When the (11-20) surface plane of ordered Cd0.5Hg0.5Te in P3m1, no. 156 (11.7 Å film) is calculated with MACE-MPA-0 (machine-learned potential), the E_surf is 0.11 J/m^2.

We ran PET-OMAD-S (machine-learned potential) on a neutral In vacancy in AuCu3-type YIn3 in Pm-3m (32-atom cell, In-rich) and found that its formation enthalpy is 1.00 eV.

When Sr substituting for Ba in Ba2ZrPbO6 in Fm-3m (1 in 8) is calculated with vdW-DF-C09, the calculated largest E_g near the Fermi energy is 2.152 eV and the calculated gap between the highest occupied and lowest unoccupied levels is 2.152 eV.

When a neutral Hf-site vacancy (site 1 of 2) in ordered Hf0.75Zr0.25N in Pmmm, no. 47 (32-atom cell) is calculated with GGA-PBEsol, the density of states within about 0.4 eV of the Fermi energy is 0.286 states/eV per atom.

When neutral interstitial C in zirconium mononitride in P6_3/mmc, no. 194 (36-atom cell) is calculated with rSCAN, the density of states within about 0.4 eV of the Fermi energy is 0.262 states/eV per atom.

We ran r2SCAN+rVV10 on an As-for-Se substitution (next to 2 Ge and 1 Sn) in ordered Sn0.25Ge0.75S0.25Se0.75 in Pm, no. 6 (1 in 12) (remark: doubtful: it includes the strain energy of another functional's geometry) and found that its energy of substitution is 1.45 eV.

We ran GGA-PBE on the (100) surface plane of NbW3C4 in Imm2, no. 44 (4.4 Å film) and found that its density of states within about 0.2 eV of the Fermi energy is 0.769 states/eV per atom.

When a (001)-oriented slab of HfTa2C3 (about 10 Å thick ({110} on the underlying cubic axes), with Nb for the outermost Ta) is calculated with GGA-PBEsol, the density of states within about 0.2 eV of the Fermi energy is 0.354 states/eV per atom.

We ran LDA on the (11-20) surface of TlSbPBr in R3m (6.0 Å film) and found that its conduction band minimum below the vacuum level is 4.24 eV.

We ran PET-OMat-S (machine-learned potential) on the (11-20) surface plane of Al2NP in R3m, no. 160 (3.4 Å film) and found that its E_surf is 0.40 J/m^2.

When the (11-20) surface of CrMoCN in P3m1 (7.0 Å film) is calculated with r²SCAN (remark: doubtful), the density of states within about 0.2 eV of the Fermi energy is 0.522 states/eV per atom.

When an In-for-Sn substitution in CdI2-type tin(IV) selenide (1 in 9) is calculated with PBE+D3(BJ) (remark: doubtful), the total magnetization of the cell is 0.499 μB and the maximum atom-resolved spin moment is 0.058 μB.

When HfSc3Ga2Al2 in C2/m, no. 12 is calculated with GGA-PBE, the volume is 19.0 Å³/atom.

When the (100) surface of TaW2Mo2 in C2/m (6.5 Å film) is calculated with LDA, the WF is 4.11 eV.

We ran GGA-PBEsol on a neutral W-site vacancy (site 2 of 2) in Ti2W2Cu in Cm, no. 8 (25-atom cell) and found that its mean outward relaxation of the nearest neighbours around the defect is -0.049 Å and its maximum host-atom displacement is 0.194 Å.

We ran LDA on VMn7CN in P4/mmm, no. 123 (remark: doubtful) and found that its magnetic moment per atom is 0.10 μB per atom.

We ran GGA-PBE on ordered In0.2Ga0.4Al0.4Sb0.8As0.2 in Cm, no. 8 and found that its volume is 29.8 Å³/atom.

When the (110) surface plane of YScInN3 in I4mm, no. 107 (9.4 Å film) is calculated with GGA-PBEsol, the ionization potential is 3.74 eV.

We ran GGA-PBE on a neutral Cu vacancy in IrCuAl4 in I422 (24-atom cell, from the pure elements) (remark: doubtful: it includes the strain energy of another functional's geometry) and found that its formation enthalpy is 0.87 eV.

When the (110) surface plane of FeW3 in Fm-3m, no. 225 (4.4 Å film) is calculated with GGA-PBEsol, the calculated energy band gap is 0.00 eV.

We ran PBE+D2 on the (001) surface plane of GaAl2 in I4/mmm, no. 139 (17.6 Å film) and found that its density of states within about 0.2 eV of the Fermi energy is 0.405 states/eV per atom.

When the (100) surface plane of SbVO4 in I-4m2, no. 119 (3.9 Å film) is calculated with GGA-PBEsol, the calculated energy band gap is 2.47 eV.

We ran SevenNet-l3i5 (machine-learned potential) on ZnGe2O5 in Cmcm, no. 63 and found that its Hill shear modulus is 60.69 GPa, its E_Hill is 162.3 GPa, its highest Γ-point phonon frequency of the simulation cell is 802.5 cm-1, its ν (Hill average) is 0.337, its speed of sound (longitudinal, polycrystalline) is 6.770 km/s and its v_t (polycrystal) is 3.356 km/s.

When 2H-cadmium(II) iodide in P-3m1, no. 164 is calculated with LAK, the harmonic mean of the directional hole effective masses is 0.688 m0.